First-principles data

r2SCAN+rVV10 run on bare W(110) surface, bis(cyclopentadienyl)dimethylhafnium adsorbed on a full inhibitor layer of butanethiol (bound by BuSH → C4H9S* + ½ H2; 6.1 per nm²), less one molecule per cell,, 1.48 nm² of surface per supercell (remark: the reference layer relaxed to a lower form) finished: minimum molecule–inhibitor H–H distance = 2.21 angstrom, vertical position of the precursor's Hf atom relative to the topmost non-hydrogen atom of the unperturbed layer, positive above = 3.0 angstrom, net molecular charge in the adsorbed state (Bader partitioning) = 0.01 e
r2SCAN+rVV10 run on bare Ru(0001) surface, tetrakis(dimethylamido)hafnium adsorbed on a full inhibitor layer of 1,3-diisopropylimidazol-2-ylidene (bound by IiPr → C9H15N2* + ½ H2; 1.9 per nm²), 1.57 nm² of surface per supercell finished: minimum molecule–inhibitor H–H distance = 2.19 angstrom, vertical position of the precursor's Hf atom relative to the topmost non-hydrogen atom of the unperturbed layer, positive above = 2.9 angstrom, net molecular charge in the adsorbed state (Bader partitioning) = 0.01 e
r2SCAN+rVV10 run on bare Cu(111), tris(dimethylamino)silane adsorbed on a full inhibitor layer of butanethiol (bound by BuSH → C4H9S* + ½ H2; 6.1 per nm²), less one molecule per cell,, 1.48 nm² cell finished: minimum molecule–inhibitor H–H distance = 2.25 angstrom, vertical position of the precursor's Si atom relative to the topmost non-hydrogen atom of the unperturbed layer, positive above = 2.6 angstrom, net molecular charge in the adsorbed state (Bader partitioning) = 0.01 e
r2SCAN+rVV10 run on TiN (100), bare, (1,3-cyclohexadiene)(p-cymene)ruthenium adsorbed on a full inhibitor layer of butanethiol (bound by BuSH → C4H9S* + ½ H2; 5.6 per nm²), less one molecule per cell,, 1.78 nm² of surface per supercell (remark: the reference layer relaxed to a lower form) finished: minimum molecule–inhibitor H–H distance = 2.18 angstrom, vertical position of the precursor's Ru atom relative to the topmost non-hydrogen atom of the unperturbed layer, positive above = 2.8 angstrom, net molecular charge in the adsorbed state (Bader partitioning) = 0.01 e
r2SCAN+rVV10 run on (0001) surface of wurtzite CoO bearing 5.7 bridging OH groups per square nanometre, representing cobalt native oxide, tricarbonyl(trimethylenemethane)ruthenium adsorbed on a full inhibitor layer of butanethiol (bound by BuSH + OH* → C4H9S* + H2O; 5.7 per nm²), less one molecule per cell,, 1.40 nm² of surface per supercell finished: minimum molecule–inhibitor H–H distance = 2.25 angstrom, vertical position of the precursor's Ru atom relative to the topmost non-hydrogen atom of the unperturbed layer, positive above = 2.2 angstrom, net molecular charge in the adsorbed state (Bader partitioning) = -0.01 e
r2SCAN+rVV10 run on a-HfO₂ with an OH site density of 6.7 sites/nm², tetrakis(dimethylamido)hafnium adsorbed on a full inhibitor layer of CF3C2H4SH (bound by CF3C2H4SH + OH* → C3H4SF3* + H2O; 3.3 per nm²), 1.19 nm² of surface per supercell (remark: one patch of a glass that a learned potential made) finished: minimum molecule–inhibitor H–H distance = 2.03 angstrom, vertical position of the precursor's Hf atom relative to the topmost non-hydrogen atom of the unperturbed layer, positive above = 0.1 angstrom, net molecular charge in the adsorbed state (Bader partitioning) = 0.03 e